First-principles data

- alpha-quartz SiO2 (P3221), Hf on Si's site next to a vacancy of O, charge -1, spin 1/2, about C1 symmetry, nucleus: Si with 3 O at 1.68 Å and 1 Hf at 2.62 Å, 2.62 Å from the atom with the most spin: r²SCAN on HSE06 geometries (remark: a lower, rearranged state exists) N↑ − N↓ in the atom's Voronoi cell 0.167 electrons